First-principles data

r²SCAN predicts that a Ga atom (bonded to 4 O; 2.54 Å from the defect) at interstitial H (charge -1; as a hydroxyl; nearest metals Zn at 2.2 Å, Ga at 2.5 Å, Ga at 2.7 Å, In at 2.8 Å and Ga at 3.0 Å) in In-Ga-Zn oxide (amorphous, 1:3:2 metal atomic ratio) (remark: not checked against measurements; a learned potential made the glass; it may ionize in a larger cell; metals trap two of the electrons, and in HSE06 such forms are almost never as stable as charge +1; includes a lasting rearrangement of the glass; without the cell's charged background, about 0.2 eV higher per unit of positive charge; with the core hole its sign may differ) has a ΔE_B(Ga 1s, initial state) with respect to the pristine-film Ga average of -0.23 eV and a Ga 1s BE shift (initial state only, same atom, defective minus pristine) of -0.07 eV.

r²SCAN gives a Ga atom (bonded to 4 O; 3.20 Å from the defect) at an O vacancy (charge 0; the missing O was bonded to 4 Ga; nearest metals Ga at 1.8 Å, Ga at 2.1 Å, Ga at 2.3 Å, Ga at 2.3 Å and Ga at 3.2 Å) in amorphous In-Ga-O with In:Ga = 1:2 (remark: not checked against measurements; a learned potential made the glass; with the core hole its sign may differ) a ΔE_B(Ga 1s, initial state) with respect to the pristine-film Ga average of -0.08 eV and a Ga 1s BE shift (initial state only, same atom, defective minus pristine) of -0.11 eV.

r²SCAN gives a Ga atom (bonded to 4 O; 3.81 Å from the defect) at an O vacancy (charge 0; the missing O was bonded to 1 In and 2 Ga; nearest metals Ga at 1.5 Å, Ga at 1.7 Å, In at 2.4 Å, In at 3.2 Å and Ga at 3.6 Å) in melt-quenched amorphous InGaZnO₄ (quench rate 3 K/ps) (remark: not checked against measurements; a learned potential made the glass; with the core hole its sign may differ) a ΔE_B(Ga 1s, initial state) with respect to the pristine-film Ga average of 0.28 eV and a Ga 1s BE shift (initial state only, same atom, defective minus pristine) of -0.01 eV.

r²SCAN predicts that a Ga atom (bonded to 4 O; 2.76 Å from the defect) at an O vacancy holding two H (charge +2; as one H on metal and a hydroxyl; the missing O was bonded to 1 In, 1 Ga and 2 Zn; nearest metals Zn at 1.8 Å, Zn at 2.0 Å, Ga at 2.2 Å, In at 2.9 Å and Zn at 3.3 Å) in In-Ga-Zn oxide (amorphous, 2:1:2 metal atomic ratio) (remark: not checked against measurements; a learned potential made the glass; without the cell's charged background, about 0.2 eV higher per unit of positive charge; with the core hole its sign may differ) has a ΔE_B(Ga 1s, initial state) with respect to the pristine-film Ga average of 0.17 eV and a Ga 1s BE shift (initial state only, same atom, defective minus pristine) of 0.05 eV.

r²SCAN gives a Ga atom (bonded to 5 O; 3.24 Å from the defect) at an O vacancy holding one H (charge -1; as H on metal; the missing O was bonded to 4 Ga; nearest metals Ga at 1.2 Å, Ga at 1.5 Å, Ga at 3.2 Å, Ga at 3.4 Å and Ga at 3.4 Å) in amorphous Ga2O3 (remark: not checked against measurements; a learned potential made the glass; metals trap two of the electrons, and in HSE06 such forms are almost never as stable as charge +1; without the cell's charged background, about 0.2 eV higher per unit of positive charge; with the core hole its sign may differ) a ΔE_B(Ga 1s, initial state) with respect to the pristine-film Ga average of 0.11 eV and a Ga 1s BE shift (initial state only, same atom, defective minus pristine) of -0.04 eV.

r²SCAN predicts that a Ga atom (bonded to 4 O; 3.15 Å from the defect) at interstitial H (charge -1; as H on metal; nearest metals Ga at 1.6 Å, Ga at 2.9 Å, Ga at 3.1 Å, In at 3.2 Å and In at 3.2 Å) in In-Ga-Zn oxide (amorphous, 1:4:1 metal atomic ratio) (remark: not checked against measurements; a learned potential made the glass; usually not the lowest form at this charge; includes a lasting rearrangement of the glass; without the cell's charged background, about 0.2 eV higher per unit of positive charge; with the core hole its sign may differ) has a ΔE_B(Ga 1s, initial state) with respect to the pristine-film Ga average of -0.12 eV and a Ga 1s BE shift (initial state only, same atom, defective minus pristine) of -0.28 eV.

r²SCAN gives a Ga atom (bonded to 4 O; 2.88 Å from the defect) at interstitial H (charge -1; as H on metal; nearest metals Zn at 1.7 Å, In at 1.9 Å, Ga at 2.9 Å, Zn at 3.4 Å and Zn at 3.5 Å) in In-Ga-Zn oxide (amorphous, 1:1:2 metal atomic ratio) (remark: not checked against measurements; a learned potential made the glass; usually not the lowest form at this charge; without the cell's charged background, about 0.2 eV higher per unit of positive charge; with the core hole its sign may differ) a ΔE_B(Ga 1s, initial state) with respect to the pristine-film Ga average of 0.09 eV and a Ga 1s BE shift (initial state only, same atom, defective minus pristine) of 0.45 eV.

r²SCAN predicts that a Ga atom (bonded to 4 O; 3.45 Å from the defect) at an O vacancy (charge 0; the missing O was bonded to 3 In and 1 Ga; nearest metals Ga at 1.8 Å, In at 1.8 Å, In at 2.2 Å, In at 2.5 Å and Ga at 3.3 Å) in amorphous In-Ga-O with In:Ga = 1:1 (remark: not checked against measurements; a learned potential made the glass; with the core hole its sign may differ) has a ΔE_B(Ga 1s, initial state) with respect to the pristine-film Ga average of 0.20 eV and a Ga 1s BE shift (initial state only, same atom, defective minus pristine) of -0.01 eV.